atomic H adsorbed on Al/Co-terminated CoAl(110) precovered with 6.6 CH3 per nm², 0.91 nm² cell / r2SCAN+rVV10//rev-vdW-DF2 (remark: the same calculation in rev-vdW-DF2 missed its lab check on clean surfaces; the slab's lower magnetic state isn't used) / formation energy relative to H2(g): -0.68 eV / coverage-induced change in adsorption energy from the clean surface (positive if weaker): 0.17 eV
bixbyite In2O3 (Ia-3), (Zr_In–Zn_In) defect complex, ground-state structure at each charge state q / HSEsol (remark: the supercell may bias an open shell's anisotropy; not checked against measurements) / min. slope of formation energy vs. (001) biaxial tensile strain across orientational variants of the defect, q = +1, EF = VBM: 7 meV/% / maximum dE_f/dε over defect orientations for biaxial tensile strain in the (001) plane, q = +1, EF at the VBM: 76 meV/% / lowest slope of formation energy vs. tensile strain among defect orientations, uniaxial stress along [110], charge +1, Fermi level at the valence band maximum: 2 meV/% / upper limit over orientations of the formation energy vs. tensile strain slope, uniaxial stress along [110], charge +1, Fermi energy at the valence band edge: 38 meV/%
gas-phase dissociative ionization e⁻ + MoCpCl2 → MoCpCl + Cl⁺ + 2 e⁻ / CCSD(T)//ωB97X-D3(BJ) (remark: not checked against measurements) / Eth (thermochemical, 0 K): 16.73 eV
aqueous oxidation of the Si-Sb bond of SiF3-SbH2 (a cluster model of antimony-doped silicon) by HO2⁻, stepwise oxidative pathway, 1 M etchant, 3 added explicit waters / r2SCAN-D4/SMD//B3LYP-D4 (remark: this method missed its lab check; the change with temperature is unreliable) / log10 of the Eyring rate constant per bond (s⁻¹) at 80 °C and 1 M etchant: 8.9
monoclinic HfO2, (Sn_Hf–C_O) defect complex, oxygen site having 4 hafnium neighbours, mean distance 2.20 Å, excess of spin-up over spin-down worth 1 μB at charge -1 and 0 μB at charge -2 / DFT-r2SCAN (remark: one charge is never the lowest (negative U); such values missed their lab check) / 0 K emission peak width (FWHM) for capture of a CBM electron by the -1 charge state: 0.49 eV
a-InGaZnO4 surface at a coverage of 6.9 OH/nm², band of the antisymmetric C-H stretch of CH3 bonded to Al (2 modes per cell) at the reacting site before the step O-AlMe(OiPr)* + H2O → O-Al(OH)(OiPr)* + CH4 (earlier: AlMe2(OiPr) monomer binds at O-H and loses Me as CH4), simulation cell of 1.2 nm² / DFT-PBEsol (remark: not checked against measurements; one small patch, and a learned potential made the glass; rough, from few k-points) / IR intensity per cell summed over both in-plane directions: 25 km/mol
aqueous [Cd(C2H7O7P2)(H2O)4]⁺, octahedral, singlet, ligand bound by 1 alcohol OH and 1 phosphoryl O, protonated at coordinated alcohol O and phosphoryl O ×3; ligand, in any protonation state: 1-hydroxyethane-1,1-diphosphonate / B3LYP-D4/C-PCM with no outer waters / bond length r(O-H) at the H bearing the most positive charge: 0.974 Å / vibrational ZPE: 567.6 kJ/mol / coordination number of cadmium: 6
amorphous 2:1:2 indium-gallium-zinc oxide, Ga atom (bonded to 5 O at 1.88 to 2.05 Å), non-defective cell, melt-quench realization 6 / LAK on r2SCAN geometries (remark: such values missed their lab check; a learned potential made the glass) / ⁷¹Ga C_Q: -13.2 MHz
gaseous CF2ClCF2Cl, name: 1,2-dichlorotetrafluoroethane / G0W0@ωB97X-D3(BJ)//ωB97X-D3(BJ) / binding energy of occupied level 7 counted down from the HOMO, degenerate levels counted once: 16.0 eV / binding energy of occupied level 8 counted down from the HOMO, degenerate levels counted once: 16.2 eV / binding energy of occupied level 9 counted down from the HOMO, degenerate levels counted once: 16.4 eV / binding energy of occupied level 10 counted down from the HOMO, degenerate levels counted once: 17.0 eV / binding energy of occupied level 11 counted down from the HOMO, degenerate levels counted once: 17.6 eV / binding energy of occupied level 12 counted down from the HOMO, degenerate levels counted once: 19.0 eV
gas-phase dissociative ionization e⁻ + CoCl2(SMe2) → CoCl(SMe2) + Cl⁺ + 2 e⁻ / CCSD(T)//ωB97X-D3(BJ) (remark: not checked against measurements) / Eth (thermochemical, 0 K): 16.53 eV
WSi2 (I4/mmm), vacancy-mediated migration of Re, replacing tungsten, with a tungsten-site vacancy as its partner / DFT-r2SCAN (remark: a structure wasn't relaxed in its final electronic state) / magnetic moment of Re at the transition state: 0 μ_B / relaxation volume at the saddle point: 6.8 Å³ / shortest Re–Si separation in the transition-state geometry: 2.55 Å / shortest Re–W separation in the transition-state geometry: 3.13 Å
reaction Ni(CH3CH(CH2)CH3)Cl* → NiCl* + CH3CH(CH2)CH3* on Al-terminated NiAl(100) / optB88-vdW//rev-vdW-DF2 (remark: this method puts whole depositions too far uphill) / ΔrE for separately adsorbed species: -0.25 eV
β-Ga2O3 (C2/m), Mo on Ga's site, on the Ga site with 6 O neighbours at a mean 2.00 Å, net spin 1 μB at charge +2 and 2 μB at charge +1 / HISS (remark: the carrier changes its orbital on the way; the host also self-traps holes; such barriers missed their lab check, and real ones can be far lower) / classical hole capture barrier at charge +1 from the configuration coordinate diagram: 0.43 eV / Marcus-theory energy barrier to hole capture, initial charge +1: 0.36 eV
α-quartz SiO2, (H_i–V_Si) defect complex, μ_tot(q = -2) = 1 μB, μ_tot(q = -3) = 0 μB, q = -3 in a metastable atomic configuration / DFT-HSE06 (remark: one charge is never the lowest (negative U); an unsure charge correction; one vibration describes it poorly; such values missed their lab check) / mean number of phonons emitted (Huang–Rhys factor) on relaxing in charge state -2 from the charge -3 geometry: 27 / effective vibrational energy ħΩ of the charge -2 state along the -2/-3 configuration coordinate: 42 meV / mean number of phonons emitted (Huang–Rhys factor) on relaxing in charge state -3 from the charge -2 geometry: 100 / effective vibrational energy ħΩ of the charge -3 state along the -2/-3 configuration coordinate: 22 meV
initially bare diamond(100), with symmetric dimers (2×1), after adsorbing 7.9 HF per nm², cell area 1.01 nm² / r2SCAN+rVV10 (remark: from a provisional projection; r2SCAN+rVV10's magnetism here may be an artefact) / F-C ICOHP (avg.), added F attached to 1 C: -11.76 eV / ICOBI-derived mean bond order of F–C bonds formed by added F having 1 C in the first coordination shell: 0.87
Ru2Si (Pnma), free-standing [100] NW (diameter 0.61 nm), 12 atoms/cell, cell formula Ru8Si4 / RPBE on rescaled r2SCAN geometries (remark: functionals differ widely on its moments) / max. site magnetic moment: 0.79 μ_B / minimum local magnetic moment (negative if antiparallel to the largest): -0.79 μ_B / summed site magnetic moments Σm_i per 12-atom cell: 0.01 μ_B
Ta (Im-3m), interstitial P, most stable site, P next to 6 Ta, P taken from P2 gas / RPBE on rescaled r2SCAN geometries (remark: not checked against measurements) / solution energy E_sol excluding zero-point energy: -0.35 eV / energy of dissolution (r2SCAN ZPVE included): -0.30 eV
an O vacancy with added F near the interface of Al2O3 on GaN(0001), 1.1 Å into the amorphous Al2O3 from interface 2, the N face, (000-1), of GaN against Al2O3 / HISS (remark: one site in one model; the defect moves or rebonds away from this site; not checked against measurements) / energy gain on capture of a neutral F atom from vacuum (Fermi level at the centre of the GaN gap, positive if exothermic): 6.96 eV / F removal energy referenced to the free atom at EF = Ev + Eg of GaN (positive if bound): 4.93 eV
Ti substituting for Mo at the tetragonal MoSi2(110)/Ta-terminated WC-type TaN(0001) coincidence interface, solute replacing the most compressed Mo atom, one per 0.71 nm², 4:9 surface-cell coincidence, 0.1° rotation, strain on TaN 2.8% and 2.5% / DFT-r2SCAN (remark: not checked against measurements; an idealized interface, with no sites tried inside the TaN) / E_seg vs. substitutional solute in bulk MoSi2 (E_seg < 0: segregation favored): -0.28 eV
orthorhombic Hf0.5Zr0.5O2 sandwiched between W(001) electrodes with 6.0 additional O atoms/nm², O atom (bonded to 1 Zr at 2.12 Å, 2 W at 2.15 to 2.17 Å and 1 La at 2.53 Å; bonded to the added La; 1.5 Å outside the electrode's outer plane that the polarization points towards) at La on Zr's site (2.7 Å into the orthorhombic Hf0.5Zr0.5O2 from the electrode's outer plane that the polarization points towards) in a stack / PBEsol ΔSCF on r2SCAN geometries (remark: atoms' shifts narrowly missed their lab check; one small model of the interface; the stack has a lower, rebuilt form; includes a wider rearrangement of the stack; the oxide's binding energies are probably too high) / O 1s core-electron binding energy (CEBE) from the Fermi level, with one-line calibration to experiment: 530.87 eV
GaN (wurtzite), Be content 8.33% and Sn content 8.33% of cation sites, zero external stress, single Ga40Be4Sn4N48 SQS cell, concerted ferroelectric switching via layered hexagonal geometry / DFT-PBEsol (remark: the same calculation in r2SCAN+rVV10 missed its lab check; real films switch at far lower fields) / theoretical intrinsic coercivity from the steepest slope of the polarization-reversal path, forward: 32.3 MV/cm / intrinsic switching field from the maximum slope of the energy path, backward: 32.2 MV/cm
CH3N(CH3)CHCH2 on Al-terminated Ni2Al3(10-11) / RPBE//rev-vdW-DF2 (remark: the same calculation in rev-vdW-DF2 missed its lab check) / adsorbate binding energy (negative = attractive): -1.12 eV / E_f [CH4(g)/NH3(g)/H2(g) reference]: 3.93 eV
Ru(10-10) with 1.1 F per nm² on its terrace, etch step *RuO + *F → RuOF(g) (the Ru is an adatom, and takes F from the terrace), 0.92 nm² cell / rev-vdW-DF2//r2SCAN+rVV10 (remark: not checked against measurements; its electronic state is in doubt; r2SCAN+rVV10's magnetism here may be an artefact; the open-shell product is less sure) / maximum energy climb along the path through desorption, from any state to a later one: 6.00 eV
O_i in a-In-Zn-O (In:Zn = 1:3), where, in charge state 0, a peroxide bond joins an O lying 1.98 and 2.00 Å from two Zn atoms to an O lying 1.99 Å from Zn and 2.14 Å from In / DFT-HSE06 (remark: a learned potential made the glass; not checked against measurements, and a related check on crystals missed; a single hole may be bound too weakly; one site in one model; includes a lasting rearrangement of the glass) / (0/1-) thermodynamic transition level below the conduction band edge: 0.01 eV / (1-/2-) thermodynamic transition level below the conduction band edge: 1.07 eV / (0/1-) thermodynamic transition level above the valence band edge: 2.13 eV / (1-/2-) thermodynamic transition level above the valence band edge: 1.07 eV